Ir (Fm-3m), cleavage through a sheet of interstitial F in the (111) plane, 3.91 F per nm² or 1 per 4 primitive cells of the plane, neutral cell, cut between atomic planes 2.22 Å apart by r2SCAN meta-GGA (remark: r2SCAN probably overstates the clean faces' magnetism) → largest magnetic moment on any atom after rigid separation by 2.2 Å 0.57 μB, largest site magnetic moment with the two halves moved rigidly far apart 0.63 μB
HfN (hafnium nitride) (Fm-3m), isolated [110] wire in vacuum, 0.6 nm in diameter,, 8 atoms/cell, cell formula Hf4N4 by PBEsol on rescaled r2SCAN geometries → maximum atomic magnetic moment 0.46 μB, lowest site magnetic moment (largest moment taken as positive) -0.39 μB, net magnetic moment per 8-atom cell (sum of atomic moments) 0.47 μB